With r2SCAN molecular dynamics, we obtain for the recoil ejection of AlF2 from the surface of AlN(0001), with three F for every four top Al atoms (kick along the outward normal to the group AlF2 as a whole with ligands that it shared with its neighbours, which has 3 Al-N and 2 F-Al bonds to the surface and whose Al lies 1.69 Å below the highest atom, 1.00 nm² cell at 0 K, one trajectory after a recoil of 18.94 eV) a height gain of the AlF₂ after 78.32 fs of 3.53 Å and a height gain of the AlF₂ after 100.63 fs of 4.03 Å.